KGeP in P3m1 by PET-MAD-S 1.6+D3(BJ) (machine-learned potential) -> bulk modulus 42 GPa